Computed values

N3WY(010) surface [Ama2], 14.5 Å film by vdW-DF-C09 -> conduction band minimum below the vacuum level 3.15 eV
PbGeTeO6 [P312], (11-20) surface, 7.7 Å film by r2SCAN+rVV10 -> conduction band minimum below the vacuum level 4.68 eV
CuO4S [P21/m], 2D form, 2 layers by rVV10 (remark: not the ground state) -> conduction band minimum below the vacuum level 6.96 eV
HgKSe(001) surface [C2/m], 21.7 Å film by WC -> conduction band minimum below the vacuum level 2.52 eV
AlCNSi(11-20) surface [P3m1], 10.8 Å film by DFT-r2SCAN -> conduction band minimum below the vacuum level 3.05 eV
MgHgS2 [Cm], (010) surface, 8.2 Å film by DFT-r2SCAN -> conduction band minimum below the vacuum level 4.16 eV
BeHgS2(010) surface [Pmn21], 7.6 Å film by DFT-PBEsol -> conduction band minimum below the vacuum level 4.03 eV
AcHO2(100) surface [P21], 17.0 Å film by DFT-HSE06 -> conduction band minimum below the vacuum level 0.98 eV
MoS6SnW [Cm], 2D form, 1 layer by HISS+SOC -> conduction band minimum below the vacuum level 5.32 eV
O6TaTi2(001) surface [P42/mnm], 4.5 Å film by r2SCAN+D3(BJ)-ATM -> conduction band minimum below the vacuum level 3.17 eV
Cl4FeK(001) surface [P21/c], 9.7 Å film by DFT-HSE06 -> conduction band minimum below the vacuum level 4.91 eV
F6RaW(11-20) surface [R-3m], 7.6 Å film by r2SCAN+SOC -> conduction band minimum below the vacuum level 3.54 eV
Cl6Cr2In(11-20) surface [P-31m], 6.2 Å film by DFT (LDA) -> conduction band minimum below the vacuum level 5.41 eV
Mg2SSe2Zn(100) surface [Cmc21], 12.3 Å film by DFT-HSE06 -> conduction band minimum below the vacuum level 3.09 eV
MgGa2GeO6 [C2/c], (100) surface, 8.3 Å film by DFT-r2SCAN -> conduction band minimum below the vacuum level 4.47 eV
MgSSeZn(11-20) surface [R3m], 4.0 Å film by vdW-DF-cx -> conduction band minimum below the vacuum level 2.96 eV
15R-SZn(11-20) surface, 5.7 Å film by DFT-r2SCAN -> conduction band minimum below the vacuum level 3.21 eV [experiment: SZn (phase not stated): electron affinity = 3.9 eV (300 K)]
B5N4P(100) surface [I-4], 6.0 Å film by DFT-PBEsol -> conduction band minimum below the vacuum level 4.18 eV
Br5CsRb4(010) surface [Immm], 10.4 Å film by DFT-r2SCAN -> conduction band minimum below the vacuum level 1.10 eV
BaSr2O3 [Immm], (100) surface, 5.5 Å film by HISS -> conduction band minimum below the vacuum level 1.24 eV
B2GaP2Sb(11-20) surface [P3m1], 9.0 Å film by HSEsol -> conduction band minimum below the vacuum level 4.36 eV
K2PbSe4Sn2(010) surface [C2/m], 6.2 Å film by DFT (LDA) -> conduction band minimum below the vacuum level 3.36 eV
Al2Ga3InN6(100) surface [C2], 4.8 Å film by DFT-r2SCAN -> conduction band minimum below the vacuum level 4.15 eV
Cl6Pb2Pd(001) surface [P21/c], 16.1 Å film by DFT-r2SCAN -> conduction band minimum below the vacuum level 4.80 eV
HfO4Zr(110) surface [I41/amd], 5.3 Å film by DFT-HSE06 -> conduction band minimum below the vacuum level 1.49 eV
Bi2PbS4 [R-3m], 2D form, 2 layers by DFT (LDA) -> conduction band minimum below the vacuum level 5.49 eV
BRbS2(10-11) surface [R-3c], 11.2 Å film by DFT-HSE06 -> conduction band minimum below the vacuum level 2.14 eV
H4KMgRb(100) surface [I4mm], 10.1 Å film by r2SCAN+rVV10 -> conduction band minimum below the vacuum level 0.60 eV
BiGeLiTe3(11-20) surface [P3m1], 8.5 Å film by DFT-HSE06 -> conduction band minimum below the vacuum level 3.56 eV
InGeS3, sheet by DFT-HSE06 -> conduction band minimum below the vacuum level 4.27 eV
AgVF6 [C2/m], (100) surface, 3.9 Å film by DFT-PBEsol -> conduction band minimum below the vacuum level 6.39 eV
MgBe2P2 [P-3m1], (11-20) surface, 7.3 Å film by DFT-HSE06 -> conduction band minimum below the vacuum level 3.42 eV